r²SCAN gives ZrTi2Pd (space group P4/mmm) a bulk resistivity at room temperature of 40.9 μΩ·cm.
GGA-PBEsol predicts that Ba2Cu3P (space group Pmm2) has a bulk resistivity at room temperature of 31.6 μΩ·cm.
GGA-PBEsol predicts that cubic BaLaPt<sub>4</sub> (space group No. 216) has a bulk resistivity at room temperature of 36.1 μΩ·cm.
GGA-PBEsol predicts that cubic V<sub>7</sub>Rh (space group No. 229) has a bulk resistivity at room temperature of 25.4 μΩ·cm.
GGA-PBEsol gives tetragonal MgZr<sub>4</sub>Ag (space group No. 123) (keeping the MgZr<sub>4</sub>Cu lattice) a bulk resistivity at room temperature of 60.6 μΩ·cm.
GGA-PBEsol predicts that ZrWIr6 (space group P-6m2) (on the lattice of TaWIr6) has a bulk resistivity at room temperature of 9.8 μΩ·cm.
GGA-PBEsol gives tetragonal V<sub>5</sub>MoSi<sub>2</sub> (space group No. 115) (remark: doubtful) a bulk resistivity at room temperature of 158.7 μΩ·cm.
r²SCAN predicts that SrNiSnGe2 (space group I4mm) has a bulk resistivity at room temperature of 18.3 μΩ·cm.
r²SCAN gives Al2LaPtGa (space group I4mm) a bulk resistivity at room temperature of 27.5 μΩ·cm.
GGA-PBEsol gives rhombohedral BaRhAu<sub>2</sub> (space group No. 166) a bulk resistivity at room temperature of 28.4 μΩ·cm.
r²SCAN gives trigonal Hf<sub>2</sub>N (space group No. 164) a bulk resistivity at room temperature of 42.2 μΩ·cm.
r²SCAN predicts that cubic MgRuNiAl (space group No. 216) has a bulk resistivity at room temperature of 4.5 μΩ·cm.